Simulation summary

compound, symmetry, theory, result
Hf2Zr2GeO10, R-3m, r2SCAN, average electron effective mass 2.94 m_0
AuNi2SbO4, P2/m, PBEsol, crystal density 8.296 g/cm^3; mean nearest-neighbour distance 1.955 Å; unit-cell parameter a 4.277 Å; lattice constant b 5.269 Å; c 4.448 Å; β angle of the conventional unit cell 93.11 °